First-principles data

Tl2SnF6 (thallium tin fluoride) (space group Fm-3m, No. 225) by DFT-r2SCAN → magnetic moment 0.00 μB per atom
La-Pt compound LaPt (space group Cmcm, No. 63) by r²SCAN+rVV10 → magnetic moment 0.00 μB per atom
TlPbF3 (thallium lead fluoride) (space group R3c, No. 161) by rev-vdW-DF2 → magnetic moment 0.00 μB per atom
RbBaAs (space group P63/mmc) by r²SCAN+rVV10 → magnetic moment 0.00 μB per atom
Cr2Ti2CN3 (space group P4/mmm, No. 123) by DFT-r2SCAN → magnetic moment 0.00 μB per atom
YIr3GaSi (space group C2/m) by DFT-r2SCAN → magnetic moment 0.00 μB per atom
LaTiSi3 (lanthanum titanium silicide) (space group P63/mmc, No. 194) by DFT-r2SCAN → magnetic moment 0.00 μB per atom
AuSb8 (gold antimonide) (space group P-3m1, No. 164) by DFT-r2SCAN → magnetic moment 0.00 μB per atom
Rh-Cd-In compound Rh3CdIn2 (space group P4/mmm, No. 123) by DFT-r2SCAN → magnetic moment 0.00 μB per atom
Mg2VN3 (magnesium vanadium nitride) (space group Cc, No. 9) by DFT-PBEsol → magnetic moment 0.00 μB per atom
Ag2PdCl4 (space group P4/mmm) by r²SCAN+rVV10 → magnetic moment 0.00 μB per atom
K-Li-Ca-Au compound K2LiCaAu (space group P4/nmm, No. 129) by DFT-r2SCAN → magnetic moment 0.00 μB per atom
RbPH2 (space group P21/m, No. 11) by DFT-HSE06 → magnetic moment 0.00 μB per atom
HfNF (space group P4/nmm, No. 129) by DFT-HSE06 → magnetic moment 0.00 μB per atom
epsilon-tricopper antimonide by DFT-r2SCAN → magnetic moment 0.00 μB per atom
Y2Be2SiO7 (space group P-421m) by DFT-r2SCAN → magnetic moment 0.00 μB per atom